DFT results

Task: estimate the HISS + transition-state theory with a kT/h prefactor result for a Ge dangling bond back-bonded to three O atoms near the GeO2/Ge(001) interface (3.7 Å into the amorphous GeO2 from interface 2, total charge 0, reaction: Ge-H + HF → Ge-F + H2) (remark: one path at one site in one model; not checked against measurements).
Answer: log10 of the ZPE-corrected forward rate constant in s⁻¹ at 125 °C -10.8, log10 of the ZPE-corrected forward rate constant in s⁻¹ at 400 °C -0.9, log10 of the backward rate constant in s⁻¹, including ZPE correction, at 125 °C -12.5 and log10 of the backward rate constant in s⁻¹, including ZPE correction, at 400 °C -1.9

Q: What does r²SCAN give for interstitial H in amorphous In-Ga-Zn oxide (In:Ga:Zn = 3:1:1) (charge -1, with H bonded to Ga at 1.67 Å, In at 1.79 Å, and 2.35 Å from the nearest O) (remark: a learned potential made the glass; this method's wavenumbers just missed their lab check)?
A: The frequency of the highest harmonic H mode is 2006 cm^-1 and the Bader charge on H is -0.46 e.

Q: What does PBEsol on HSE06 geometries give for an O vacancy with added 2 H (charge 0; 0.3 Å into the amorphous SiO2 from the interface; nearest its centre are O at 1.8 Å, H at 2.0 Å and O at 2.2 Å) in a stack of m-HfO2(001)/a-SiO2 heterostructure (remark: atoms' shifts narrowly missed their lab check; one small model of the interface; atoms move off their sites)?
A: The initial-state O 1s BE shift due to the defect for the atom with the lower of 2 distinct values 4.1 Å from its center is -0.05 eV, the change in O 1s binding energy on introducing the defect (initial-state model, single atom, higher in value of 2 kinds of site 4.1 Å from the defect centre) is 0.17 eV, the initial-state contribution to the defect-induced O 1s binding-energy shift of an atom 4.2 Å from the defect's center is -0.02 eV, the initial-state contribution to the defect-induced O 1s binding-energy shift of an atom 4.4 Å from the defect's center is -0.33 eV, the initial-state contribution to the defect-induced O 1s binding-energy shift of an atom 4.6 Å from the defect's center is 0.03 eV and the initial-state contribution to the defect-induced O 1s binding-energy shift of an atom 4.9 Å from the defect's center is 0.06 eV.

Q: What does LAK on r²SCAN geometries give for an In atom (bonded to 6 O; 2.73 Å from the defect) at interstitial H (charge +1; as a hydroxyl; nearest metals Zn at 2.6 Å, In at 2.7 Å, Zn at 2.8 Å, In at 2.9 Å and In at 3.2 Å) in amorphous In-Zn oxide (In:Zn = 5:1) (remark: such values missed their lab check, which had only other elements; a learned potential made the glass)?
A: The quadrupole coupling constant C_Q of ¹¹⁵In is 173 MHz.